First-principles data

rev-vdW-DF2 gives the band of the Hf-O stretch of OH bonded to Hf (one mode per cell) at the reacting site after the step Hf-O-H* + Hf(NMe2)4 → Hf-O-Hf(NMe2)3* + HNMe2 (earlier: HfCl4 binds at O-H and loses Cl as HCl, then H2O replaces the grafted group's Cl with OH, releasing HCl (three times)) on α-cristobalite SiO2(101) with 4.9 single silanols per nm² (1.6 nm² cell) (remark: the product may have lower forms) a mean length of the bonds involved in the stretch of 1.993 Å.